DFT results

| Crystal | Case | Functional | l = 1 component of the spin population in the atom's PAW sphere [electrons] |
|---|---|---|---|
| sapphire (Al<sub>2</sub>O<sub>3</sub>) | complex of an yttrium dopant on an aluminum site and a gallium dopant on an aluminum site, charge +1, spin 1/2, about C1 symmetry, nucleus: O with 4 Al at 1.87 to 2.02 Å, 2.43 Å from the atom with the most spin | HSE06 | 0.119 |